Calculated properties

Q: What does r2SCAN-D4//ωB97X-D3(BJ) give for the gas-phase dissociative ionization e⁻ + ZnCl2(OMe2) → ZnCl(OMe2) + Cl⁺ + 2 e⁻ (remark: not checked against measurements)?
A: The thermochemical onset at 0 K is 17.62 eV.

Q: What does transition-state theory on rev-vdW-DF2//r2SCAN+rVV10 give for the etch step (*O)3Si(OH) + HF(g) + HF(g) → (*O)3SiF + HF(g) + H2O(g) (HF replacing OH, with a second HF as the proton's relay) on hydroxylated α-cristobalite SiO<sub>2</sub>(101) surface with a single-silanol density of 4.9 OH/nm² (A = 1.63 nm² per surface cell) (remark: r2SCAN+rVV10 missed its lab check on barriers; the products lie above the transition state)?
A: The log10 of the surface reaction rate constant in s⁻¹ at 25 °C, from the adsorbed state is -0.9, the log10 of the surface reaction rate constant in s⁻¹ at 250 °C, from the adsorbed state is 4.4 and the log10 of the surface reaction rate constant in s⁻¹ at 600 °C, from the adsorbed state is 7.1.

Task: estimate the r2SCAN+rVV10//rev-vdW-DF2 result for Ta((CH3)3CN)N adsorbed on N-terminated ε-TaN(10-11) (remark: the same calculation in rev-vdW-DF2 missed its lab check).
Answer: formation energy w.r.t. Ta(s) + CH<sub>4</sub>(g) + NH<sub>3</sub>(g) + H<sub>2</sub>(g) 0.60 eV

Q: What does r2SCAN+rVV10 with HSE06 band edges give for As<sub>Sb</sub> in zinc-blende indium monoantimonide (space group F-43m, #216) (at the chemical-potential limit giving the lowest formation energy, Δμ(As) = -0.32 eV, Δμ(Sb) = 0 eV (elemental references)) (remark: an unsure finite-size correction; not checked against measurements)?
A: The defect formation energy ΔH<sub>D</sub>,q (q = 0, E<sub>F</sub> = E<sub>V</sub>) is 0.14 eV and the formation energy (E<sub>F</sub> = E<sub>g</sub>/2) is 0.14 eV.

Q: What does optB88-vdW//rev-vdW-DF2 give for the CH<sub>3</sub>C adlayer on the Si-terminated Mo<sub>5</sub>Si<sub>3</sub>(110) surface (lateral cell area: 1.01 nm²) (remark: not checked against measurements; at best metastable in rev-vdW-DF2)?
A: The E<sub>f</sub> per adsorbate at 9.0 nm⁻² (average, referenced to CH<sub>4</sub>(g) and H<sub>2</sub>(g)) is 1.87 eV.

Q: What does r2SCAN-D4//ωB97X-D3(BJ) give for gaseous ZnMe2 (name: dimethylzinc) (remark: not checked against measurements)?
A: The adiabatic ionization potential is 8.74 eV.

Q: What does r2SCAN on r2SCAN+rVV10 geometries give for H in place of O at the 180° domain wall on (100) in polar orthorhombic (Pca21) Hf0.5Zr0.5O2 (with the tetragonal pattern reversed and the polar layers in register, cations ordered in planes that alternate along c, charge +1, defect at (0.25, 0.75, 0.25) of the non-polar parent's cell, 3-fold O site, one defect per 51 Å² of wall) (remark: not checked against measurements; the two domains differ here, though by symmetry they shouldn't; the wall doesn't stay at some places; the wall slides freely from some places; uncorrected for its images' field, which can attract the wall)?
A: The defect–domain-wall binding energy (positive = attractive) is 0.383 eV.

Task: estimate the HSE06 on r2SCAN geometries result for a Ga atom (bonded to 4 O; 3.73 Å from the defect) at an O vacancy (charge +2; the missing O was bonded to 1 In, 1 Ga and 2 Zn; nearest metals Zn at 2.1 Å, In at 2.2 Å, Zn at 2.3 Å, Ga at 2.6 Å and Ga at 3.6 Å) in non-crystalline InGaZnO<sub>4</sub> formed by cooling at 3 kelvin per picosecond (remark: such values missed their lab check; a learned potential made the glass; includes a lasting rearrangement of the glass).
Answer: C_Q(⁷¹Ga) 19.9 MHz

Task: estimate the r2SCAN+rVV10 + harmonic transition-state theory on rescaled r2SCAN geometries and vibrations result for interstitial N diffusion in RhSi (rhodium monosilicide) (space group Pnma, #62) (along the fastest direction [010], p(N<sub>2</sub>) = 1 bar, assuming a dilute solution and no compound formation) (remark: not checked against measurements).
Answer: common logarithm of the permeability coefficient in atoms per metre per second at 100 °C -21.4, common logarithm of the permeability coefficient in atoms per metre per second at 400 °C -4.1 and common logarithm of the permeability coefficient in atoms per metre per second at 800 °C 4.1

Q: What does HSE06 on r2SCAN geometries give for a Zn atom (bonded to 4 O; 3.08 Å from the defect) at interstitial H (charge -1; as a hydroxyl; nearest metals Zn at 2.4 Å, In at 2.6 Å, In at 2.8 Å, In at 2.9 Å and In at 3.1 Å) in non-crystalline In–Ga–Zn oxide with [In]:[Ga]:[Zn] = 5:1:6 (remark: such values missed their lab check; a learned potential made the glass; metals trap two of the electrons, and in HSE06 such forms are almost never as stable as charge +1; includes a lasting rearrangement of the glass)?
A: The C_Q (e²qQ/h) of ⁶⁷Zn is -14.6 MHz.

Q: What does harmonic transition-state theory on optB88-vdW//rev-vdW-DF2 give for the reaction SiBr3CH3* → SiBr3* + CH3* on Si-terminated hexagonal MoSi2(10-11) (remark: the same calculation in rev-vdW-DF2 missed its lab check on barriers; the surface itself rearranges)?
A: The lg(k<sub>rev</sub>/s⁻¹) at 300 °C, site-normalised, unit coverages is -5.7.

Q: What does HSE06 ΔSCF on r2SCAN geometries give for Ge on Si's site next to N on Si's site in diamond cubic Si (space group Fd-3m) (charge -1, atom: Ge with 3 Si at 2.38 to 2.39 Å and 1 N at 3.02 Å, part of the defect) (remark: such values missed their lab check; one k-point can split like atoms by about 0.3 eV)?
A: The Ge 2p binding energy minus that of germanium substituting for silicon in charge state 0 is -1.29 eV.

Q: What does harmonic transition-state theory on rev-vdW-DF2 give for the reaction Al(hfac)(CH3)* → Al(hfac)* + CH3* on Cu(111) (hfac: hexafluoroacetylacetonate) (remark: this method missed its lab check on barriers)?
A: The lg(k<sub>fwd</sub>/s⁻¹) at 200 °C is 2.8, the lg(k<sub>fwd</sub>/s⁻¹) at 300 °C is 4.4, the lg(k<sub>fwd</sub>/s⁻¹) at 400 °C is 5.6 and the lg(k<sub>rev</sub>/s⁻¹) at 300 °C, site-normalised, unit coverages is 10.6.

Q: What does LDA give for (Ta, N) co-doped anatase TiO<sub>2</sub> (1 Ta_Ti + 1 N_O in 16 f.u.) (zero-stress geometry in Pm, lowest-energy atomic arrangement found, directions of the perfect anatase cell, taking a ≤ b) (remark: not checked against measurements; includes local shifts around the defects)?
A: The site-averaged Ti polar displacement δ<sub>a</sub> is 0.000 angstrom, the b component of the average Ti polar displacement is 0.001 angstrom, the average Ti polar off-centering along c is 0.012 angstrom and the ionic polarization calculated from formal charges is 2.0 μC/cm².

Task: estimate the ωB97M-V/SMD//B3LYP-D4 result for the aqueous oxidation of the Si-Si bond of Si(OH)-Si under the dimer of a nine-atom cage cut from Si(100) and capped with H (a cluster model of silicon) by peracetic acid (stepwise oxidative pathway, 1 M etchant, 3 added explicit waters) (remark: this method missed its lab check).
Answer: ΔE‡_elec(gas) contribution to ΔG‡ (25 °C) 62.1 kJ/mol, continuum solvation contribution to ΔG‡ at 25 °C -42.0 kJ/mol, ZPE contribution to ΔG‡ at 25 °C -2.4 kJ/mol, ΔH<sub>therm</sub> contribution to ΔG‡(25 °C) -2.5 kJ/mol and −TΔS‡ at 25 °C 63.2 kJ/mol

Q: What does transition-state theory on PBE0-D3(BJ) give for the gas-phase reaction Sn(tBu)(NMe2)3 + HF → SnF(NMe2)3 + isobutane (remark: not checked against measurements; the barrier from the reactants' complex may be much higher)?
A: The log10 of the pseudo-first-order rate coefficient (s⁻¹) at 200 °C under 100 Pa of the co-reactant is -8.8, the log10 of the pseudo-first-order rate coefficient (s⁻¹) at 300 °C under 100 Pa of the co-reactant is -6.9 and the log10 of the pseudo-first-order rate coefficient (s⁻¹) at 400 °C under 100 Pa of the co-reactant is -5.5.